Within r2SCAN+rVV10, tetragonal (P4mm) BaTiO<sub>3</sub>(001) sandwiched between SrO-terminated SrRuO<sub>3</sub>(001) electrodes under short-circuit conditions (thickness 17 cation planes, terminated by TiO<sub>2</sub>, in-plane biaxial strain -3%, SrRuO<sub>3</sub> in the cubic perovskite structure strained to match the ferroelectric, abrupt junctions, single-domain state, plane 1 at the interface that P points away from) (remark: not checked against measurements) is found to have a mean cation Bader charge in cation plane 1 of 2.29 e, a mean cation Bader charge in cation plane 2 of 1.56 e, a mean cation Bader charge in cation plane 3 of 2.28 e, a mean cation Bader charge in cation plane 4 of 1.56 e, a mean cation Bader charge in cation plane 5 of 2.28 e and a mean cation Bader charge in cation plane 6 of 1.56 e.

Within r2SCAN+rVV10, the reaction MoO2(acac)2 → C10H13MoO6* + H* (by C-H scission; MoO2(acac)2 = bis(acetylacetonato)dioxomolybdenum) on clean (110) surface of molybdenum (1.54 nm² supercell) (remark: other bonds change too) is found to have a C-H distance at the transition state (a bond that the reaction breaks) of 1.47 Å, a lower bound on the transition state's imaginary frequency of 970 cm-1 and a zero-point correction to the transition-state energy (relative to the separated reactants) of -0.18 eV.

Within HSE06 on r2SCAN geometries, ZnO (P63mc) with Mo on 2.78% of the Zn sites (1.2×10²¹ cm⁻³) (periodic array of neutral dopants, at the undoped r2SCAN lattice, site symmetry 3m, no spin-orbit coupling) (remark: not checked against measurements) is found to have a theoretical mean energy of the majority-spin Mo d level in the gap (above the valence band edge) of 0.97 eV, a theoretical bottom of the majority-spin Mo d level in the gap (above the valence band edge) of 0.95 eV, a theoretical top of the majority-spin Mo d level in the gap (above the valence band edge) of 0.990 eV, a filling of the majority-spin Mo d level in the gap of 100 % and a share on Mo of the majority-spin Mo d level in the gap of 68 %.

The reaction Si-OH + HF → Si-F + H2O of one molecule with one Si-OH bond in amorphous SiO2 with one OH group to six Si (modelled as Si36O75H6) (at one 1.61 Å bond picked as typical, with the attacked Si bonded to 4 O, and the leaving O to 1 H and 1 Si at an angle of 127° to the bond) was studied in transition-state theory on r2SCAN+rVV10 (remark: not checked against measurements; the glass is a bond-switching model; the highest of 2 saddles; no tunnelling or back reaction), where its log10 of the prefactor in s⁻¹ (including the zero-point term, 25 °C) equals 12.7, its log10 of the rate constant in s⁻¹ (once the molecule is beside the bond, 400 °C) equals 3.6, its log10 of the rate per bond in s⁻¹ (in equilibrium with the gas at 1 bar, 400 °C) equals 0.8, its log10 of the prefactor in s⁻¹ (including the zero-point term, 400 °C) equals 12.1, its log10 of the rate constant in s⁻¹ (once the molecule is beside the bond, 900 °C) equals 7.0 and its log10 of the rate per bond in s⁻¹ (in equilibrium with the gas at 1 bar, 900 °C) equals 2.8.

Within HISS, a-InGaZnO (In:Ga:Zn = 5:1:3) with one O atom replaced by N (O site with Ga–O = 1.88 Å and In–O = 2.16, 2.18, 2.23 Å before defect formation) (remark: a learned potential made the glass; not checked against measurements, and a related check on crystals missed; one site in one model) is found to have a transition level below conduction band (+1/-1) of 0.81 eV and a transition level above valence band (+1/-1) of 2.13 eV.

A pair made of a Cl dopant on a C site and interstitial O in 4H-SiC (P6<sub>3</sub>mc, #186) (4H polytype, charge 0, spin 1/2, on the quasi-cubic site of C, about Cs symmetry, nucleus: C with 4 Si at 1.87 to 1.89 Å, 4.34 Å from the atom with the most spin, mean of 2 alike) was studied in r2SCAN on HSE06 geometries, where its net spin on the atom (in its Voronoi cell) equals 0.014 electrons.

Within rev-vdW-DF2, a bilayer of WSSe (Se-W-S from the bottom) on WSe2 in AbA AcA stacking (stacking written from the bottom layer up, anion sites capitalized, lattice mismatch fully accommodated by strain) (remark: not checked against measurements) is found to have an electrostatic potential step (vacuum above minus below) of -709.3 mV.

the aqueous cleavage of the In-P bond of In(OH)2(H2O)-PH2 (a cluster model of InP) by H2SO4 (3 further explicit waters, etchant at 1 mol/L, its parts already together, an alternative to the lowest path found, a path on which the metal first binds the new group) was studied in r2SCAN-D4/SMD//B3LYP-D4 (remark: this method missed its lab check; the metal has fewer neighbors than in many solids, so may react far more easily than its film; the metal may hold too few waters; ωB97M-V's barriers on metals are below measured ones), where its Gibbs energy barrier at 25 °C (largest rise from the reactants or any minimum reached first) equals 77.2 kJ/mol.

The reaction AcOH → OAc* + H* (by O-H scission; AcOH = acetic acid) on amorphous Ta2O5 with 4.7 OH per nm² (1.27 nm² cell) was studied in r2SCAN+rVV10 (remark: this method missed its lab check on barriers; one patch of a glass that a learned potential made; the slab has a lower form), where its activation barrier (from the adsorbed state) equals 0.36 eV and its transition-state energy (relative to the separated reactants) equals -1.20 eV.

Within PBEsol ΔSCF on r2SCAN+rVV10 geometries, a surface Zn atom (bonded to 3 O, and to O of the adsorbate; 1.6 Å below the adsorbate-free surface's top heavy atom) beside intact adsorbed CoCp(CO)2 on clean a-InGaZnO<sub>4</sub> slab (surface concentration Γ = 0.86 nm⁻²) (remark: its lab check passed, but had no case like this; one small patch, and a learned potential made the glass; a bond of the surface opens) is found to have a core-level Zn 2p3/2 binding-energy shift (relative to the substrate's own line) of 0.24 eV.

Within RPBE on rescaled r2SCAN geometries, H trapped at a vacancy of Ru in RuSi (Pm-3m, #221) (H coordinated by 1 Ru and 4 Si) (remark: not checked against measurements) is found to have a binding energy of interstitial H to the vacancy (positive if they attract, without zero-point energy) of 0.90 eV and a binding energy of interstitial H to the vacancy (positive if they attract, with zero-point energy from r2SCAN) of 0.93 eV.

Within ωB97M-V//r2SCAN+rVV10, PhSH adsorbed on Si(100)-(2×1), with one OH and one H on each dimer, and every OH on the same side of the row (undissociated, 0.85 molecules/nm²) (remark: not checked against measurements) is found to have an adsorption energy (negative if bound) of -0.67 eV.